Calculated properties

At the optB88-vdW//rev-vdW-DF2 level, the reaction Mo(PhMe)2(g) + 7 chd(g) → Mo(s) + 28/3 C6H6(g) + 8 H2(g) (chd: 1,3-cyclohexadiene) (remark: this method missed its lab check, putting depositions too far uphill) shows a reaction energy from total electronic energies of -1.98 eV, a Gibbs free energy of reaction at 200 °C and 1 bar partial pressure of each gas of -8.87 eV, a Gibbs free energy of reaction at 300 °C and 1 bar partial pressure of each gas of -9.97 eV and a Gibbs free energy of reaction at 400 °C and 1 bar partial pressure of each gas of -11.09 eV.

At the r2SCAN+rVV10//rev-vdW-DF2 level, iodine abstraction from adsorbed Al(N(CH3)2)3I by the aluminum-terminated (110) face of gamma-TiAl to leave Al(N(CH3)2)3 and I on the surface (remark: this method puts whole depositions too far uphill; the slab's lower magnetic state isn't used) shows a ΔEr (each adsorbed species calculated separately) of -0.16 eV.

At the HSE06 on r2SCAN geometries level, an O atom (neighbours Zn at 1.98 Å (which has 4 O), Zn at 2.02 Å (3 O), Zn at 2.02 Å (4 O), In at 2.17 Å (6 O); 2.92 Å from the defect) at an O vacancy (charge +1; the missing O was bonded to 1 In and 2 Zn; nearest metals Zn at 1.7 Å, Zn at 2.0 Å, In at 2.4 Å, In at 3.4 Å and Zn at 3.6 Å) in amorphous In-Zn mixed oxide with a molar In-to-Zn ratio of 1:1 (remark: not checked against measurements; a learned potential made the glass; the structure isn't a minimum in HSE06; it may ionize in a larger cell; this form is never the stable one in HSE06) shows an A_iso(¹⁷O) of -30.3 MHz, a ¹⁷O HFC tensor principal value of least magnitude of -24.8 MHz, a ¹⁷O hyperfine tensor eigenvalue of second-largest magnitude of -25.1 MHz and a ¹⁷O hyperfine principal value (largest in magnitude) of -41.0 MHz.

At the PBE0-D3(BJ)//ωB97X-D3(BJ) level, gaseous Ni(MeCp)H (name: hydrido(methylcyclopentadienyl)nickel) (remark: not checked against measurements; the double hybrid and the other functionals disagree) shows a VEA of 0.88 eV and an adiabatic EA of 1.09 eV.

At the transition-state theory on r2SCAN+rVV10 level, the reaction [C4H10O3P]H* + HfCl4 → [C4H10O3P]HfCl3* + HCl at a full inhibitor layer of butylphosphonic acid (bound by BuPO3H2 + OH* → PC4H10O3* + H2O; 3.4 per nm²), less one molecule per cell, on amorphous TiO2 with 4.1 OH/nm² (A = 1.46 nm², P = 10 Pa) (remark: not checked against measurements; an unconfirmed saddle; one patch of a glass that a learned potential made; the reference layer relaxed to a lower form; the separated products may be too high; with estimated vibrations) shows a log10 of the net turnover frequency in s⁻¹ at 150 °C, neglecting competing reactions of 4.0, a log10 of the net turnover frequency in s⁻¹ at 250 °C, neglecting competing reactions of 4.1 and a log10 of the net turnover frequency in s⁻¹ at 350 °C, neglecting competing reactions of 4.0.

At the HSE06 + transition-state theory with r2SCAN prefactors level, H at an interstitial site in amorphous In-Ga-Zn oxide (In:Ga:Zn = 2:1:2 at. ratio) (sample #2, 161 atoms) (remark: a learned potential made the glass; the activation energy is too high, to judge by measurements) shows a log10 of the defect diffusivity in cm²/s, charge +1, 100 °C of -21.2, a log10 of the defect diffusivity in cm²/s, charge +1, 200 °C of -16.9, a log10 of the defect diffusivity in cm²/s, charge +1, 300 °C of -14.1 and a log10 of the defect diffusivity in cm²/s, charge +1, 400 °C of -12.1.

At the r2SCAN-D4//ωB97X-D3(BJ) level, the gas-phase dissociative electron attachment e⁻ + InMe3(NH3) → InMe2(NH3) + CH3⁻ (remark: not checked against measurements) shows a thermochemical threshold at 0 K of 2.67 eV.

According to rev-vdW-DF2//r2SCAN+rVV10, the etch step *Al + *F → AlF(g) (the Al is an adatom, and takes F from the terrace) on NiAl(110) with 1.1 F per nm² on its terrace (0.92 nm² cell) (remark: not checked against measurements) has an energy of the desorbed gaseous product relative to its adsorbed state of 2.14 eV.

At the transition-state theory on ωB97M(2)//PBE0-D3(BJ) with Lindemann falloff level, the gas-phase reaction Ti(CH3CH(CH3)O)4 → Ti(CH3CH(CH3)O)3(CH3) + CH3CHO (remark: the same calculation in ωB97M-V missed its lab check on main-group rates) shows a common logarithm of the gas-phase rate coefficient in s⁻¹ at 300 °C, N2 pressure 100 Pa of -8.0.

According to r2SCAN-D4//ωB97X-D3(BJ), the unimolecular decomposition of SbHBr2(g) to SbBr2(g) and H(g) (remark: not checked against measurements) has a bond dissociation energy (BDE) at 0 K of 2.48 eV.

According to r²SCAN, brittle cleavage parallel to the (101) crystallographic plane of In (indium) (#139) (body-centred tetragonal structure, cut between atomic planes 2.72 Å apart) (remark: in r2SCAN the structure is unstable, or nearly so, even before it's strained) has a tensile stress across the cleavage plane when rigidly opened by 0.15 Å of 2.31 GPa, a tensile stress across the cleavage plane when rigidly opened by 0.3 Å of 3.64 GPa, a tensile stress across the cleavage plane when rigidly opened by 0.45 Å of 4.16 GPa, a tensile stress across the cleavage plane when rigidly opened by 0.56 Å of 4.22 GPa, a tensile stress across the cleavage plane when rigidly opened by 0.6 Å of 4.25 GPa and a tensile stress across the cleavage plane when rigidly opened by 0.8 Å of 3.98 GPa.

According to ωB97M-V/SMD//B3LYP-D4 with no outer waters, the aqueous conversion of [SbCl3(H2O)] (seesaw, singlet) to [SbCl3] (trigonal pyramidal, singlet) (balanced with H2O(l)) (remark: not checked against measurements) has a ΔG° at 25 °C of -2.2 kJ/mol.